With r²SCAN, we obtain for the Mn-H pair (Mn on Cu's site and interstitial H) in Cu (Fm-3m) (108-site supercell, 4.01 Å apart, sharing 1 host neighbour, H beside 6 Cu) a relaxation volume change ΔV_rel on pairing of 0.1 Å^3, a maximum host-atom displacement of 0.05 angstrom, a net Bader charge of manganese of 0.72 e, a minimum Mn-Cu distance of 2.54 angstrom, an off-center displacement of Mn of 0.02 angstrom and a net Bader charge of hydrogen of -0.28 e.
Calculations on interstitial O in amorphous In-Ga-Zn-O with an In:Ga:Zn atomic ratio of 3:2:1 (at a site where it rests at charge 0 as a peroxide ion, with O bonded to In at 2.13 Å, In at 2.27 Å, and O bonded to In at 2.23 Å, In at 2.25 Å, In at 2.34 Å) with DD-PBE0 (remark: a learned potential made the glass; not checked against measurements, and a related check on crystals missed; a single hole may be bound too weakly; one site in one model) yield a trap depth Ec − Et (0/1-) of 1.02 eV, a trap depth Ec − Et (1-/2-) of 1.72 eV, a trap level Et − Ev (0/1-) of 2.31 eV and a trap level Et − Ev (1-/2-) of 1.61 eV.
With r2SCAN+rVV10, we obtain for lanthanum- and chlorine-doped TiO2 anatase (1 La in place of titanium and 1 Cl in place of oxygen in 8 formula units) (lowest arrangement found, stress-free, space group Cm) (remark: not checked against measurements; the anatase cell is partly reconstructed; its symmetry isn't settled) a ⟨La–X⟩ bond length of 2.406 angstrom, a shortest bond distance involving lanthanum of 2.270 angstrom, an ECN of La of 5.4, a maximum displacement of lanthanum atoms from their ideal sites of 1.49 angstrom, a ⟨Ti–X⟩ bond length of 1.903 angstrom and a shortest bond distance involving titanium of 1.764 angstrom.
Calculations on an O atom (bonded to 2 Ga and 1 Zn; 3.26 Å from the defect) (the higher in coupling of 2 such) at an O vacancy (charge +2; the missing O was bonded to 3 Ga; nearest metals Ga at 2.4 Å, Ga at 2.5 Å, Ga at 2.6 Å, Ga at 2.8 Å and Zn at 3.0 Å) in amorphous Ga-Zn oxide (Ga:Zn = 2:1) with HSE06 on r2SCAN geometries (remark: such values missed their lab check; a learned potential made the glass; includes a lasting rearrangement of the glass) yield a ¹⁷O C_Q of 4.33 MHz.
With r2SCAN+rVV10//rev-vdW-DF2, we obtain for SiHI2 adsorbed at the (011) face of IrSi with Si termination (axis convention b < a < c) (remark: the same calculation in rev-vdW-DF2 missed its lab check; some starts fell apart, so it may be short-lived) a reaction energy to form it from the gases HI, SiH4 and H2 of -3.78 eV.
Calculations on a Zn atom (neighbours O at 1.93, 1.99 and 2.00 Å; H at 1.66 Å; nearest metal Zn at 2.58 Å; 1.66 Å from the defect) at an O vacancy holding one H (charge -1; as H on metal; the missing O was bonded to 1 In, 1 Ga and 1 Zn; nearest metals In at 1.7 Å, Ga at 1.8 Å, Zn at 2.1 Å, Zn at 2.8 Å and Ga at 3.1 Å) in amorphous InGaZnO4 generated with a cooling rate of 3 K/ps with r2SCAN ΔSCF (remark: not checked against measurements; a learned potential made the glass; metals trap two of the electrons, and in HSE06 such forms are almost never as stable as charge +1; without the cell's charged background, about 0.2 eV higher per unit of positive charge) yield a Zn 2p core-level shift (CLS) from the mean Zn binding energy in the pristine film of 0.02 eV.
Calculations on CF3COOH on the bare p(2×2)-reconstructed Ge(100) surface with buckled dimers (coverage 0.78 per nm², intact) with r2SCAN+rVV10 yield an adsorption-induced deformation energy of the surface of 0.50 eV, a deformation energy of the adsorbate of 2.66 eV, an interaction energy of the strained adsorbate and surface in the distortion/interaction analysis of -4.12 eV and a dispersion component of the adsorption energy from the nonlocal correlation functional of -0.29 eV.
With r2SCAN + spin-orbit coupling, we obtain for CaMgPb (Pnma, No. 62) (r2SCAN structure, axes b < a < c) (remark: its Fermi surface is small, so slight doping could change this greatly) a ballistic-limit conductance per cross-sectional area, current crossing the (001) plane of 0.0544 ×10¹⁵ S/m², a ballistic-limit conductance per cross-sectional area, current crossing the (100) plane of 0.0382 ×10¹⁵ S/m², a ballistic-limit conductance per cross-sectional area, current crossing the (010) plane of 0.0508 ×10¹⁵ S/m², a ballistic-limit conductance per cross-sectional area, current crossing the (110) plane of 0.0471 ×10¹⁵ S/m², a ballistic-limit conductance per cross-sectional area, current crossing the (101) plane of 0.0492 ×10¹⁵ S/m² and a ballistic-limit conductance per cross-sectional area, current crossing the (011) plane of 0.0508 ×10¹⁵ S/m².